Compound & System & Theory & Remark & Mixing energy relative to isostructural NiGaS$_2$Br$_2$ and NiGaS$_2$Cl$_2$ sheets [meV per atom] \\
\hline
Ni$_2$Ga$_2$S$_4$Br$_3$Cl & nanosheet & LDA & doubtful: it includes the strain energy of another functional's geometry & 3.610 \\
Ni$_2$Ga$_2$S$_4$BrCl$_3$ & nanosheet & LDA & doubtful: it includes the strain energy of another functional's geometry & -3.527 \\